{"formula": "tetragonal C₅Nb₄", "sg": "P4/mmm, no. 123", "xc": "r2SCAN meta-GGA", "total magnetic moment per atom [μB per atom]": 0.0}
{"formula": "triclinic Mo₄O₁₇Sb₂", "sg": "P-1, no. 2", "xc": "HSE06 hybrid DFT", "calculated direct band gap [eV]": 2.55}
{"formula": "cubic Zn₄Zr", "sg": "Fm-3m, no. 225", "case": "(331) facet", "xc": "r2SCAN meta-GGA", "surface energy σ [J/m²]": 1.6}
{"formula": "monoclinic C₅Sc₇", "sg": "C2/m, no. 12", "xc": "r2SCAN+rVV10", "remark": "the magnetic order is undecided", "total magnetic moment per atom [μB per atom]": 0.0}